Computed values

compound & case & method & remark & hydrogen binding energy relative to the interstitial 4.9 Å inside GaN, with the Fermi level at the valence band maximum of GaN (positive if bound) [eV] & dissociation energy to interstitial H 4.9 Å inside the GaN, Fermi level at the middle of the GaN band gap [eV] \\
\hline
an N vacancy with added H near the interface of Si3N4 on the polar faces of GaN & 3.9 Å into the GaN from interface 1, the Ga face, (0001), of GaN against Si3N4 & hybrid DFT (HSE06) & one site in one model; the passivant doesn't stay bonded at the defect; not checked against measurements & -0.91 & 0.02 \\